Computed values

| Compound | Space group | System | Functional | Remark | Result |
|---|---|---|---|---|---|
| fluorinated m-HfO2(-111) slab with F coverage of 18.3 nm⁻² | - | one impact of a neutral 5 eV Cl atom, incident along the normal, on a line that passes 1.14 Å from F 1.0 Å above the top and 1.30 Å from Hf 0.5 Å below the top, slab at 0 K | r2SCAN | not checked against measurements; one trajectory, not a mean; too near zero to tell its sign | total-energy difference, final state (relaxed slab, departed species at rest) minus initial state (undisturbed slab, free projectile) 0.06 eV |
| a-InGaO (In:Ga = 2:1) | - | O atom (bonded to 3 In; 3.61 Å from the defect) at an O vacancy holding one H (charge +1; as H on metal; the missing O was bonded to 1 In and 2 Ga; nearest metals Ga at 2.1 Å, Ga at 2.5 Å, In at 3.1 Å, Ga at 3.2 Å and Ga at 3.6 Å) | LAK on r²SCAN geometries | such values missed their lab check; a learned potential made the glass | C_Q(¹⁷O) 3.96 MHz |
| wurtzite ZnO | P63mc | interstitial Li, in the lowest form on its migration path | PBEsol | a rival form or path lies close; not checked against measurements | lowest principal value of the elastic dipole tensor for q = +1, E_F = E_VBM (positive = expansive) 5.0 eV; elastic dipole P_mid (intermediate eigenvalue, positive for outward expansion of the crystal), charge +1, E_F = VBM 6.2 eV; highest principal component of the elastic dipole tensor, P_max (charge state +1, Fermi level at the valence band maximum, positive for expansion of the host) 6.2 eV |
| rock-salt lutetium monosulfide | - | - | PBEsol | not checked against measurements | Drude plasma frequency squared, (ħω_p,D)² 55.2 eV² |
| amorphous SiBCN with 8% H (modelled as Si28B24N54C8H10) | - | reaction B-C + H2O → B-OH + H-C of one molecule with one B-C bond, at one 1.6 Å bond picked as typical, with the attacked B bonded to 2 N and 1 C, and the leaving C to 4 B at angles of 108°, 118° and 119° to the bond, in the product | r²SCAN+rVV10 | the glass is a bond-switching model | Bader atomic charge Q of the attacked boron centre 2.33 e; net Bader charge on the departing C -1.97 e; Bader charge of the oxygen from the molecule -1.44 e; net Bader charge on the transferring H 0.01 e |
| silicon-I | - | iridium interstitial (Ir(i)), net spin moment: 1 μB for charge 0, 0 μB for charge -1 | r2SCAN | this method missed its lab check | (0/-) thermodynamic transition level above the valence band edge 0.39 eV; (0/-) thermodynamic transition level below the conduction band edge 0.38 eV |
| bare W(110) | - | C atom (bonded to H and 2 C, and to 3 W of the surface) of intact adsorbed Ru(EtCp)2, coverage 0.88 per nm² | r²SCAN+rVV10 | partly dissociated, with a bond stretched by over 18% | bonded C–H distance 1.13 Å; shortest C–C bond length 1.49 Å; longest C-C bond distance 1.53 Å; shortest adsorbate–surface C–W distance 2.29 Å; max. C-W bond length (adsorbate-substrate) 2.52 Å; z coordinate relative to the highest non-hydrogen atom of the slab without adsorbate 1.8 Å |
| amorphous InGaZnO_x (In/Ga/Zn molar ratio 2/1/1) | - | O atom (bonded to 1 In, 1 Ga and 1 Zn; 3.04 Å from the defect) at an O vacancy holding two H (charge +2; as one H on metal and a hydroxyl; the missing O was bonded to 1 In, 1 Ga and 1 Zn; nearest metals Ga at 1.8 Å, Zn at 2.1 Å, In at 2.1 Å, Ga at 3.0 Å and Zn at 3.6 Å) | HSE06 on r²SCAN geometries | such values missed their lab check; a learned potential made the glass; includes a lasting rearrangement of the glass | C_Q(¹⁷O) 4.68 MHz |
| P in place of one Si atom in the top plane of the Si-terminated C49-TiSi2(021) surface | - | axes a < c < b | RPBE on rescaled rev-vdW-DF2 geometries | the same calculation in rev-vdW-DF2 missed its lab check on pure metals; the real surface would probably be partly covered by its own adatoms | substitutional impurity formation energy (μ_P set by gaseous PH3 minus 3/2 H2, μ_Si by bulk solid Si) -0.96 eV; segregation energy E_seg with respect to the same type of site at a depth of 5.4 Å (negative if this site is favoured) -0.86 eV |
| Co2(CO)8(ads) on clean Cu(111) | - | adsorbed without dissociation, 1.14/nm² | r²SCAN+rVV10 | this method missed its lab check; at best metastable, as a reacted form is lower in r2SCAN+rVV10 | adsorption energy E_ads (negative = exothermic) -1.67 eV |
| bare (111)-oriented iridium surface | - | C atom (in C4H10NSi; bonded to 3 H and C; one of 2 alike) of reacted SiH3(NEt2) (split into C4H10NSi (on Ir) and 3 × H (on Ir)), surface coverage 0.98 nm⁻² | RPBE ΔSCF on r²SCAN+rVV10 geometries | not checked against measurements; other products may be lower; the hole is probably overscreened in this small cell; a charge-transfer final state, so the main line may lie higher | core-level C 1s binding-energy shift (relative to C bonded to 3 H and C in gaseous SiH3(NEt2), after adding the adsorbate-free surface's work function) -0.39 eV |
| clean α-Al2O3(0001) surface | - | band of the antisymmetric Al-O stretch of O bonded to three Al and Hf (mixed with the skeletal bend at Al bonded to six O; one mode per cell) at the reacting site after the step HfCl4 → HfCl3* + Cl*, 1.4 nm² per periodic cell | r²SCAN+rVV10 | such values missed their lab check in r2SCAN+rVV10; the product may have lower forms | harmonic vibrational wavenumber ν̃ 799 cm⁻¹ |
| bare rutile SnO2(110) | - | ligand transfer O* + SOCl2 → O-SOCl* + Cl*, which hands Cl to a top Sn atom (originally bonded to 5 O), 1.29 nm² cell | r²SCAN+rVV10 | sensitive to the slab's thickness | length of the newly formed Cl-Sn bond in the product 2.36 Å; length of the newly formed S-O bond in the product 1.57 Å |
| bulk Si (Fd-3m) containing As_Si defects at a site fraction of 1.85% (9.2×10²⁰ cm⁻³) | - | neutral dopants arranged periodically, fixed undoped r2SCAN cell, without spin-orbit interaction | LAK on r²SCAN geometries | the same calculation in HSE06 missed its lab check | calculated change in E_g on adding as many electrons to the undoped host in jellium -0.005 eV; conductivity effective mass of the undoped host with an equal electron concentration in jellium 0.379 m0; bare plasma energy of the jellium-doped host at the same electron density 1.83 eV |
| orthorhombic Sr2Bi3 | No. 52 | r²SCAN geometry, cell setting with c < b < a | r²SCAN with spin–orbit coupling + Boltzmann transport with a constant mean free path | the same calculation in r2SCAN missed its lab check; without dispersion, so weakly bound layers or chains may lie too far apart; so anisotropic that a polycrystal's value can lie far from the mean | 295 K ordinary Hall coeff. (low field, B along a, − for electrons, + for holes) 5.29 ×10⁻¹⁰ m³/C; ordinary Hall coefficient R_0 at 295 K in a weak field parallel to b (negative for electron-like carriers) -17.2 ×10⁻¹⁰ m³/C; low-field ordinary R_H (295 K, H ∥ c) -21.5 ×10⁻¹⁰ m³/C; low-field ordinary Hall constant at 295 K, averaged over field directions (positive if hole-like) -11.1 ×10⁻¹⁰ m³/C |
| hafnon (hafnium silicate) | - | arsenic replacing oxygen (AsO), dopant-favourable growth limit, (Δμ_As, Δμ_O) = (0, -4.47) eV with respect to the elements | r²SCAN with HSE06 band edges | not converged with the cell's size; an unsure finite-size correction; not checked against measurements | formation energy (charge +4, Fermi level at VBM) -5.08 eV; formation energy (charge +3, Fermi level at VBM) -3.16 eV |
| gas-phase reaction Mo(acac)3 → Mo(acac)2 + acac | - | acac: acetylacetonato | a collision-limit estimate on ωB97M-V//PBE0-D3(BJ) | not checked against measurements | log10 of an upper bound on the high-pressure rate constant in s⁻¹ at 200 °C -22.5; log10 of an upper bound on the high-pressure rate constant in s⁻¹ at 300 °C -14.8; log10 of an upper bound on the high-pressure rate constant in s⁻¹ at 400 °C -9.4 |
| B-doped SiGe (F-43m, 2.2×10²⁰ cm⁻³, 0.926% of Si sites substituted) | - | long-range-ordered alloy, regularly spaced neutral dopants, constrained to the pristine r2SCAN cell, no SO coupling | LAK on r²SCAN geometries | not checked against measurements | no. of itinerant holes per dopant atom 1 |
| Mo in place of one Ir atom 0.3 Å below the Al/Ir-terminated IrAl(110) surface | - | - | r²SCAN+rVV10 on rescaled rev-vdW-DF2 geometries | the same calculation in rev-vdW-DF2 missed its lab check on pure metals; run without spin, though it may be magnetic | formation energy of substitutional Mo on the Ir site (referenced to the elemental solids) 2.11 eV; segregation energy E_seg with respect to the same type of site at a depth of 4.4 Å (negative if this site is favoured) -0.28 eV |
| amorphous In-Ga-Zn oxide (In:Ga:Zn = 1:3:6) | - | O atom (bonded to 1 Ga and 2 Zn; 2.56 Å from the defect) at interstitial H (charge +1; as a hydroxyl; nearest metals Ga at 2.4 Å, Zn at 2.4 Å, Zn at 2.6 Å, Ga at 3.2 Å and Zn at 3.4 Å) | r2SCAN | not checked against measurements; a learned potential made the glass; without the cell's charged background, about 0.2 eV higher per unit of positive charge; with the core hole its sign may differ | O 1s binding energy shift without final-state effects, relative to the O average in the defect-free film -0.31 eV; initial-state O 1s core-level binding energy shift relative to the same atom in the defect-free structure 0.13 eV |
| Ta(NH2)Br2* dissociation to Ta(NH2)Br* + Br* over ε-TaN(10-11) with N termination | - | - | r²SCAN+rVV10//rev-vdW-DF2 | the same calculation in rev-vdW-DF2 missed its lab check | forward barrier E_a,fwd, referenced to the adsorbed reactant 0.04 eV |
| wet-etch step in which HCl in water breaks the Zr-O bond of the ZrO2 cluster model ZrF3-OZr(OH)3 | - | 1 M pre-complexed etchant, +3 explicit H2O, new metal-ligand bond forms first | r²SCAN-D4/SMD//B3LYP-D4 | this method missed its lab check; the change with temperature is unreliable; the metal has fewer neighbors than in many solids, so may react far more easily than its film; the metal may hold too few waters; ωB97M-V's barriers on metals are below measured ones; forms with a further bridge, which can be much lower, were left out | per-bond log10 TST rate (rate in s⁻¹) for 1 M preassociated etchant at T = 80 °C 4.3 |
| substitutional nitrogen impurity (N_O) in an amorphous oxide of In and Zn in the atomic ratio 5:1 | - | O site with In nearest neighbors at 2.08, 2.13, 2.17 and 2.27 Å before doping, E_C − E_F = 0, energies referred to ½N2 and ½O2 | HISS | a learned potential made the glass; not checked against measurements, and a related check on crystals missed; a single hole may be bound too weakly; one site in one model | E_f (q = 0) 5.21 eV |
| beta-silicon carbide | - | molybdenum replacing carbon (MoC), +2 charge state, Mo displaced from the lattice site on relaxation, without phonon–carrier scattering | r²SCAN + T-matrix and Boltzmann transport | this method missed its lab check on dopants that give free carriers; the defect's scattering is probably a little low; may not be converged in the phonon mesh; rough, as it's largely extrapolated to long waves | phonon thermal conductivity at room temperature and a defect density of 1 × 10²¹ cm⁻³ 55.0 W m-1 K-1 |